Q: What does RPBE give for PbGe (lead germanide) (I-4m2)?
A: The N(E) within ~0.2 eV of EF is 0.541 states/eV per atom and the average electron speed at the Fermi level is 11.27 10⁵ m/s.

Q: What does GGA-PBE give for HfZrCN (R3m) (-1.5% biaxial strain in the (0001) plane)?
A: The N(E) within ~0.2 eV of EF is 0.237 states/eV per atom and the average electron speed at the Fermi level is 8.615 10⁵ m/s.

Q: What does GGA-PBEsol give for NdVO3 (neodymium vanadium oxide) (Pm-3m) (at 6 GPa)?
A: The N(E) within ~0.2 eV of EF is 1.455 states/eV per atom, the spin polarization near the Fermi level is 73.69 % and the largest local magnetic moment (spin contribution) is 3.162 μB.

Q: What does revTPSS give for HfZr2Nb2N5 (hafnium zirconium niobium nitride) (R3m) (-1.6% biaxial strain in the (0001) plane)?
A: The N(E) within ~0.2 eV of EF is 0.335 states/eV per atom.

Task: estimate the GGA-PBE result for CrMn3O6 (chromium manganese oxide) (R3).
Answer: N(E) within ~0.2 eV of EF 0.472 states/eV per atom, spin polarization near the Fermi level 99.56 % and largest local magnetic moment (spin contribution) 3.860 μB

Task: estimate the DFT-LDA result for Mn2Mg2SSeTe2 (P4mm) (on the lattice of Mg2Zn2SSeTe2).
Answer: N(E) within ~0.2 eV of EF 0.132 states/eV per atom, spin polarization near the Fermi level -14.18 % and largest local magnetic moment (spin contribution) 4.798 μB

Q: What does DFT-LDA give for WMoN2 (tungsten molybdenum nitride) (P63/mmc) (+2% uniaxial strain along [1-100])?
A: The N(E) within ~0.2 eV of EF is 0.363 states/eV per atom and the tension-positive uniaxial stress is 10.38 GPa.

Task: estimate the GGA-PBEsol result for the Fe-Co-Ni compound Fe2Co3Ni3 (P4mm).
Answer: N(E) within ~0.2 eV of EF 0.794 states/eV per atom, spin polarization near the Fermi level -56.19 % and largest local magnetic moment (spin contribution) 2.675 μB

Task: estimate the optB88-vdW result for HfNb2N3 (hafnium niobium nitride) (P-3m1) (at 2.5 GPa).
Answer: N(E) within ~0.2 eV of EF 0.432 states/eV per atom

Q: What does LAK give for HfTi3Si4 (hafnium titanium silicide) (Pmm2)?
A: The N(E) within ~0.2 eV of EF is 0.498 states/eV per atom.

Q: What does GGA-PBE give for the Ru-Ir compound RuIr (P-6m2)?
A: The N(E) within ~0.2 eV of EF is 0.965 states/eV per atom and the average electron speed at the Fermi level is 5.110 10⁵ m/s.

Task: estimate the GGA-PBEsol result for Nb2Hf3CN4 (R-3m) (+1.8% shear strain between [1-100] and [0001]).
Answer: N(E) within ~0.2 eV of EF 0.341 states/eV per atom, strain energy Es 2.462 meV atom⁻¹ and shear stress σs 3.917 GPa

Task: estimate the GGA-PBE result for In5Sn (R32).
Answer: N(E) within ~0.2 eV of EF 0.474 states/eV per atom

Task: estimate the r²SCAN result for VWN2 (vanadium tungsten nitride) (P-3m1).
Answer: N(E) within ~0.2 eV of EF 0.472 states/eV per atom and average electron speed at the Fermi level 5.109 10⁵ m/s

Task: estimate the GGA-PBE result for SnCdSeTe (R3m).
Answer: N(E) within ~0.2 eV of EF 0.174 states/eV per atom and average electron speed at the Fermi level 5.129 10⁵ m/s

Task: estimate the DFT-LDA result for the Li-Au compound Li3Au (Fm-3m).
Answer: N(E) within ~0.2 eV of EF 0.326 states/eV per atom and average electron speed at the Fermi level 7.234 10⁵ m/s